Computed values

ordered BaY₂Se₂.₅S₀.₅ (space group C2/m) by DFT (PBEsol) → formation energy -1.96 eV per atom
ordered ZrFe₄Si₁.₅Ge₀.₅ (space group Amm2) by DFT (PBEsol) → formation energy -0.54 eV per atom
MgV4GaC2 (space group P-6m2) by PET-OMAD-S (machine-learned potential) → formation energy -0.45 eV per atom
Sr2CaIr (space group Pnma) by PET-OMat-S (machine-learned potential) → formation energy -0.22 eV per atom
ScInS2 (space group P63/mmc) by rMS-RPBEl (remark: doubtful: it includes the strain energy of another functional's geometry) → formation energy -1.25 eV per atom
Pd₅SnSe₂ (space group I4/mmm) by DFT (LDA) (remark: doubtful: it includes the strain energy of another functional's geometry) → formation energy -0.42 eV per atom
Sc4GaGeC2 (space group P-6m2) by hybrid DFT (HSE06) (remark: doubtful: it includes the strain energy of another functional's geometry) → formation energy -0.73 eV per atom
ordered Zr₀.₅Ti₁.₅Ta₃Si₄ (space group P1) by MACE-MPA-0 (machine-learned potential) → formation energy -0.69 eV per atom